Simulation summary

crystal, space group, system, functional, largest long-lived d-shell local moment in the paramagnetic state [Bohr magnetons], maximum instantaneous local moment of a d shell [Bohr magnetons], quasiparticle mass enhancement
Ni2Ga2Sn, "P-3m1, #164", -1.5% biaxial strain in the (0001) plane, PBEsol+DMFT, 0.024, 0.947, 1.115